## cubic Mo$_3$Ti (Fm$\bar{3}$m)
GGA-PBEsol results
formation energy: -0.13 eV/atom

## orthorhombic Ga$_2$PbTe$_4$ (Cccm)
PET-OMat-S (machine-learned potential) results
formation energy: -0.34 eV/atom

## cubic Pb$_2$Lu$_2$O$_7$ (Fd$\bar{3}$m)
r²SCAN results
formation energy: -2.26 eV/atom

## tetragonal Zn$_4$OTeS$_2$ (P$\bar{4}$2m)
DFT-LDA results
remark: doubtful: it includes the strain energy of another functional's geometry
formation energy: -0.80 eV/atom

## tetragonal Cu$_2$Mg$_2$Sr (I4/mmm)
GGA-PBEsol results
formation energy: -0.04 eV/atom

## CaMgAgLa (F-43m)
GGA-PBEsol results
formation energy: -0.15 eV/atom

## tetragonal Co$_5$NiTi (P4/mmm)
PET-OMat-S (machine-learned potential) results
formation energy: 0.15 eV/atom

## trigonal Nb$_2$TaSiC$_4$ (P3m1)
r²SCAN results
formation energy: -0.05 eV/atom

## tetragonal Al$_2$VHf (P4/mmm)
GAM results
formation energy: -0.24 eV/atom

## tetragonal Ga$_2$ZnCoLa (I$\bar{4}$m2)
HSE results
formation energy: -0.56 eV/atom

## orthorhombic SnHf$_2$ (Cmmm)
SG4 results
formation energy: -0.42 eV/atom

## orthorhombic PdCa$_2$O$_4$ (Cmmm)
r2SCAN+D3(BJ) results
formation energy: -2.17 eV/atom

## hexagonal Cu$_2$Si (P$\bar{6}$2m)
GGA-PBEsol results
formation energy: -0.05 eV/atom

## tetragonal Ti$_2$BaP$_2$ (I4/mmm)
r²SCAN results
formation energy: -1.19 eV/atom

## tetragonal Al$_2$TiW$_5$ (P$\bar{4}$m2)
HSE results
formation energy: -0.12 eV/atom

## SrLaAg2Sn2 (P-3m1)
r2SCAN+SOC results
formation energy: -0.63 eV/atom